Computed values

complexation reaction [ReO3(OH)(H2O)] + H4SiO4 → [ReO3(H3SiO4)(H2O)2] in water, ligand, in any protonation state: silicate
functional: r²SCAN-D4/SMD//B3LYP-D4 with 12 explicit outer waters
remark: not checked against measurements, and ωB97M-V/SMD's mean absolute error on binding constants is 1.8 log units; a species may have a lower form
log10 of the equilibrium constant at 25 °C: -1.8

formation of [CrO(O2)2(H2O)] and H2O from [CrO2(O2)(H2O)] and H2O2 in aqueous solution, ligand, in any protonation state: peroxide
functional: ωB97M-V/C-PCM//B3LYP-D4 with no outer waters
remark: not checked against measurements, and ωB97M-V/SMD's mean absolute error on binding constants is 8.1 log units
log10 of the equilibrium constant at 25 °C: 6.0